First-principles data

## Na2HfSnS4 (P2/m), 119Sn Mössbauer spectrum
r²SCAN results
Sn isomer shift relative to CaSnO₃ or SnO₂: 3.88 mm/s
tin quadrupole splitting Δ: -0.25 mm/s
EFG tensor eigenvalue Vzz for Sn: 3.03 ×10²¹ V/m²
EFG asymmetry (Sn): 0.18

## intermetallic Mn₃Sn (No. 59), tin-119 Mössbauer spectra
r²SCAN results
Sn isomer shift relative to CaSnO₃ or SnO₂: 1.49 mm/s
tin quadrupole splitting Δ: 0.30 mm/s
EFG tensor eigenvalue Vzz for Sn: -3.63 ×10²¹ V/m²
EFG asymmetry (Sn): 0.17

## Ba2SnS4 (P21/c), 119Sn Mössbauer spectrum
r2SCAN+rVV10 results
Sn isomer shift relative to CaSnO₃ or SnO₂: 1.27 mm/s
tin quadrupole splitting Δ: 0.35 mm/s
EFG tensor eigenvalue Vzz for Sn: -4.16 ×10²¹ V/m²
EFG asymmetry (Sn): 0.26

## intermetallic Ca₃Au₃Sn₂ (No. 63), tin-119 Mössbauer spectra
r²SCAN results
Sn isomer shift relative to CaSnO₃ or SnO₂: 1.92 mm/s
tin quadrupole splitting Δ: -0.82 mm/s
EFG tensor eigenvalue Vzz for Sn: 9.83 ×10²¹ V/m²
EFG asymmetry (Sn): 0.18

## AgSnSe2 (R-3m), 119Sn Mössbauer spectrum
r²SCAN results
Sn isomer shift relative to CaSnO₃ or SnO₂: 2.87 mm/s
tin quadrupole splitting Δ: -0.04 mm/s
EFG tensor eigenvalue Vzz for Sn: 0.52 ×10²¹ V/m²
EFG asymmetry (Sn): 0.00

## sodium uranium tin selenide Na₃USn₂Se₆ (No. 12), tin-119 Mössbauer spectra
r2SCAN+rVV10 results
Sn isomer shift relative to CaSnO₃ or SnO₂: 3.81 mm/s
tin quadrupole splitting Δ: 0.05 mm/s
EFG tensor eigenvalue Vzz for Sn: -0.56 ×10²¹ V/m²
EFG asymmetry (Sn): 0.52

## rubidium cerium tin selenide Rb₂CeSnSe₄ (No. 10), tin-119 Mössbauer spectra
r2SCAN+rVV10 results
Sn isomer shift relative to CaSnO₃ or SnO₂: 3.68 mm/s
tin quadrupole splitting Δ: -0.15 mm/s
EFG tensor eigenvalue Vzz for Sn: 1.77 ×10²¹ V/m²
EFG asymmetry (Sn): 0.17

## potassium lithium tin fluoride KLi₂SnF₈ (No. 2), tin-119 Mössbauer spectra
r²SCAN results
Sn isomer shift relative to CaSnO₃ or SnO₂: -0.30 mm/s
tin quadrupole splitting Δ: 0.29 mm/s
EFG tensor eigenvalue Vzz for Sn: -3.27 ×10²¹ V/m²
EFG asymmetry (Sn): 0.59

## Y3Mg2Au3Sn (Amm2), 119Sn Mössbauer spectrum
r²SCAN results
Sn isomer shift relative to CaSnO₃ or SnO₂: 1.74 mm/s
tin quadrupole splitting Δ: -0.85 mm/s
EFG tensor eigenvalue Vzz for Sn: 10.0 ×10²¹ V/m²
EFG asymmetry (Sn): 0.36

## Y8SnSb5 (I-4), 119Sn Mössbauer spectrum
r2SCAN+rVV10 results
Sn isomer shift relative to CaSnO₃ or SnO₂: 1.79 mm/s
tin quadrupole splitting Δ: -0.45 mm/s
EFG tensor eigenvalue Vzz for Sn: 5.46 ×10²¹ V/m²
EFG asymmetry (Sn): 0.00

## SnGeMoO6 (P42nm), 119Sn Mössbauer spectrum
r²SCAN results
Sn isomer shift relative to CaSnO₃ or SnO₂: 0.17 mm/s
tin quadrupole splitting Δ: -0.48 mm/s
EFG tensor eigenvalue Vzz for Sn: 5.78 ×10²¹ V/m²
EFG asymmetry (Sn): 0.18

## intermetallic ZrNi₄Sn (No. 216), tin-119 Mössbauer spectra
r²SCAN results
Sn isomer shift relative to CaSnO₃ or SnO₂: 1.42 mm/s
tin quadrupole splitting Δ: 0.00 mm/s